Simulation summary

| Compound | Symmetry | Case | expt. | Functional | Calculated Eg [eV] |
|---|---|---|---|---|---|
| Sn2STe | - | sheet, +1% biaxial strain in its plane | - | HSE06@PBE | 0.87 |
| CdHgS2 | P3m1 | +2% uniaxial strain along [11-20] | - | HSE03 | 0.87 |
| BAlAs2 | P-3m1 | - | - | r2SCAN+D3(BJ) | 0.00 |
| nitratine (NaNO3) | R-3c | biaxial ε∥ = -3%, (0001) plane | - | PBE+D3 | 2.74 |
| Mg2PBr | R3m | -3% equibiaxial strain in (11-20), other strain components zero | - | GGA-PBE | 0.35 |
| RuGe2 | Cmce | +2% equibiaxial strain in (001), other strain components zero | - | BLYP | 0.00 |
| alpha-Cr2O3 | - | biaxial ε∥ = +1%, (11-20) plane | unstrained Cr2O3 (R-3c): band gap = 3.3 eV (mostly optical) | GGA-PBE | 1.76 |
| Na2O | Fm-3m | uniaxially strained by -1.2% along [111] | - | GGA-PBE | 1.88 |
| TaTi2VSi4 | Pmm2 | - | - | PW91 | 0.00 |
| marcasite FeS2 | - | - | - | PW91 | 0.85 |
| Ge3In2O6 | I4/mmm | - | - | HSE | 1.73 |
| Sr3Hf2ZrO9 | P4/mmm | biaxial ε∥ = +1.5%, (001) plane | - | HSE06@PBE | 5.26 |